DFT results

metathesis reaction IrF6 + AlCl3 → IrClF5 + AlCl2F in the gas phase | transition-state theory with Eckart tunneling on r²SCAN-D4//ωB97X-D3(BJ) (remark: not checked against measurements; the pair may be trapped as a complex; strong spin-orbit coupling is left out) | log10 k_HPL at 100 °C (k in cm³/molecule/s) -23.7 | log10 k_HPL at 200 °C (k in cm³/molecule/s) -21.5 | log10 k_HPL at 300 °C (k in cm³/molecule/s) -20.1 | log10 k_HPL at 400 °C (k in cm³/molecule/s) -19.0
Cu2O(100) with 5.6 bridging OH per nm² (a model of copper's native oxide), tricarbonyl(trimethylenemethane)ruthenium adsorbed on a full inhibitor layer of (dimethylamino)trimethylsilane (bound by SiMe3(NMe2) + H* → SiC3H9* + C2H7N; 2.8 per nm²), less one molecule per cell,, 1.43 nm² cell, gas at 10 Pa | transition-state theory on rev-vdW-DF2//r²SCAN+rVV10 (remark: not checked against measurements; with estimated vibrations) | lg θeq for molecular adsorption at 250 °C, with no reactions considered -8.9
Co(CH3CH(CH3)NCHCHNC(CH3)CH3)(iPr-dad) adsorbed on Al/Co-terminated CoAl(110), iPr-dad: 1,4-diisopropyl-1,4-diazabutadiene | rev-vdW-DF2 (remark: the program warned about an electronic state) | closest Co(ads)–Al(surf) contact 2.19 angstrom | shortest adsorbate-surface Co-Co bond length 2.49 angstrom | closest N(ads)–Co(surf) contact 2.03 angstrom | closest C(ads)–Co(surf) contact 1.96 angstrom | closest C(ads)–Al(surf) contact 2.36 angstrom | closest N(ads)–Al(surf) contact 1.96 angstrom
the reaction CH2CHC* + O* → CHCHC* + OH* on Co(0001) | harmonic transition-state theory on RPBE//rev-vdW-DF2 | common logarithm of the rate constant of the forward reaction in s⁻¹ per site, at 200 °C and unit coverages 1.4 | common logarithm of the rate constant of the forward reaction in s⁻¹ per site, at 300 °C and unit coverages 3.5 | common logarithm of the rate constant of the forward reaction in s⁻¹ per site, at 400 °C and unit coverages 5.0 | log10 of the reverse rate constant in s⁻¹ at 300 °C, per site at unit coverages 5.5